Computed values

compound & symmetry & theory & unscreened plasma energy of free electrons [eV] & least unscreened plasma energy over polarisations [eV] & lowest plasmon [eV] & plasmonic quality −ε1/ε2 at 633 nm & sunlight absorbed by an opaque piece [%] & daylight through a 10 nm film [%] \\
\hline
Ga$_{5}$Cu$_{3}$La$_{2}$ & P-4m2 & DFT-r2SCAN & 3.95 & 3.21 & 13.11 & 0.17 & 37 & 17 \\